DFT results

[r2SCAN molecular dynamics] clean Si(100)-p(2×2) with buckled dimers, one impact of a neutral 50 eV Ar atom, incident at 75° from the normal, on a line that passes 1.56 Å from Si at the top and 1.55 Å from Si 0.7 Å below the top, slab at 0 K (remark: not checked against measurements; one trajectory, not a mean): number of the slab's bonds left broken (between the atoms that remain, after relaxing) = 0.00
[transition-state theory on r2SCAN+rVV10] single Cu adatom on O-covered Ru(0001) (θ_O = 0.25 ML) (remark: not checked against measurements; the slab's magnetism may be an artefact; the added element's arrangement is assumed): jump rate per path along the easiest diffusion direction at 25 °C = 2.1e+08 s⁻¹, jump rate per path along the easiest diffusion direction at 100 °C = 1.3e+09 s⁻¹, jump rate per path along the easiest diffusion direction at 250 °C = 1.1e+10 s⁻¹, jump rate per path along the easiest diffusion direction at 400 °C = 3.6e+10 s⁻¹
[LAK on r2SCAN geometries] amorphous InGaZnO4 quenched at 270 K/ps, O atom (bonded to 1 Ga and 3 Zn; 2.84 Å from the defect) at an O vacancy holding one H (charge -1; as H on metal; the missing O was bonded to 2 In and 2 Zn; nearest metals Zn at 1.7 Å, Zn at 1.9 Å, In at 2.7 Å, In at 2.7 Å and Ga at 3.2 Å) (remark: such values missed their lab check; a learned potential made the glass; metals trap two of the electrons, and in HSE06 such forms are almost never as stable as charge +1; includes a lasting rearrangement of the glass; the sign means little, as η is near 1): nuclear quadrupole coupling constant C_Q of ¹⁷O = 2.92 MHz
[r²SCAN] CNTi2 [I41/amd, No. 141], interstitial hydrogen diffusion (remark: not checked against measurements): activation barrier for 3D migration neglecting zero-point vibrational energy = 0.57 eV, zero-point-corrected energy barrier to three-dimensional migration = 0.44 eV
[HSE06//r2SCAN+rVV10] originally adsorbate-free β-Si3N4(10-10) with 2.3 × 10¹⁴ N atoms/cm² each replaced by 3 F, removal of one surface atom as SiF4(g), lateral cell area of 1.32 nm² (remark: not checked against measurements; a rebuilt layer, which a real surface needn't reach; an upper bound): lowest removal energy found among the sites, with any ligands supplied by the surface = 9.15 eV
[harmonic transition-state theory on r2SCAN+rVV10//rev-vdW-DF2] reaction cyclo[CH2CH2CHCHCH]* → CpH* + H* on Ru/Si-terminated CsCl-type RuSi(110) (remark: the same calculation in rev-vdW-DF2 missed its lab check on barriers): decadic logarithm of the forward rate coefficient in s⁻¹ at 200 °C = 7.3, decadic logarithm of the forward rate coefficient in s⁻¹ at 300 °C = 8.4, decadic logarithm of the forward rate coefficient in s⁻¹ at 400 °C = 9.2, log10(k_rev/s⁻¹) at 300 °C, per site at unit coverages = 7.0
[harmonic transition-state theory on optB88-vdW//rev-vdW-DF2] the reaction Al(CH3)3I* → Al(CH3)3* + I* on Mo(111) (remark: the same calculation in rev-vdW-DF2 missed its lab check on barriers): decadic logarithm of the forward rate coefficient in s⁻¹ at 200 °C = 10.1, decadic logarithm of the forward rate coefficient in s⁻¹ at 300 °C = 10.4, decadic logarithm of the forward rate coefficient in s⁻¹ at 400 °C = 10.7, log10(k_rev/s⁻¹) at 300 °C, per site at unit coverages = -5.8
[HSE06 on r2SCAN geometries] amorphous In-Ga-Zn-O (In:Ga:Zn = 4:1:1), O atom (bonded to 1 In and 2 Ga; to 2 In and 2 Ga without the defect; 2.77 Å from the defect) at an O vacancy (charge +2; the missing O was bonded to 2 In and 2 Ga; nearest metals Ga at 2.2 Å, In at 2.3 Å, In at 2.5 Å, Ga at 2.8 Å and Zn at 3.3 Å) (remark: such values missed their lab check; a learned potential made the glass; includes a lasting rearrangement of the glass): nuclear quadrupole coupling constant C_Q of ¹⁷O = 4.09 MHz
[transition-state theory on rev-vdW-DF2//r2SCAN+rVV10] amorphous SiO2 with 4.1 OH/nm², reaction O-H* + Ru(dmpd)2 → O-Ru(dmpd)* + Hdmpd (Ru(dmpd)2 = bis(2,4-dimethylpentadienyl)ruthenium) at a full inhibitor layer of bis(dimethylamino)dimethylsilane (bound by SiMe2(NMe2)2 + H* → SiC4H12N* + C2H7N; 2.1 per nm²), 1.45 nm² slab cell, gas phase at 10 Pa (remark: not checked against measurements; from a constrained structure, not a true saddle; one patch of a glass that a learned potential made; the slab has a lower form; with estimated vibrations): k_B T² d ln k/dT for the reaction from the adsorbed state at 250 °C = 1.93 eV, log10 of the first-order rate constant for reaction of the adsorbed species, in s⁻¹, at 250 °C = -5.1, log10(k_−1/s⁻¹) for the reverse step at 250 °C = 10.2, log10 of the fraction of impinging molecules that react at 250 °C = -17.2
[r2SCAN+rVV10] one Al atom on unsupported monolayer hexagonal BN containing a Stone-Wales defect, adsorption minimum, atom coming from beneath the sheet (remark: the atom heals the defect): Q_B(Al) = 0.63 e, Hirshfeld-partitioned spin magnetization on Al = 0.34 μ_B, spin moment of the whole cell (N↑ − N↓) = 1 μ_B, minimum Al–N distance = 2.28 Å, minimum Al–B distance = 2.40 Å
[LAK + Landauer transport] FCC Rh (111)/BCC Mo (110) (2 atomic layers)/FCC Rh (111) stack, stack listed bottom to top, 6:5:6 surface unit cells, maximum strain 3%, twist between close-packed rows of successive crystals 19° then 19°, leads twinned (remark: the same calculation in r2SCAN missed its lab check on sharp joins of pure metals; an idealized interface): RA = 1.14 fΩ m², R̄ = 72.0 %, area-normalised Landauer conductance, G/A = 0.6336 ×10¹⁵ S/m²
[r2SCAN+rVV10] Pca2_1 HfO2 (001) slab in vacuum (6 cation layers), bulk polarization along c, 1×2 supercell (52 Å²) containing 2 Al in place of Hf in the central layers and 1 O vacancy, with 2 OH⁻ bound to the positive termination and as many H⁺ to the negative (remark: not checked against measurements; the doped film is only metastable; sensitive to the arrangement of H; its sign can depend on which middle layer the dopants took): doping-induced change in the vacuum level difference (positive polar surface minus negative polar surface) = -0.41 eV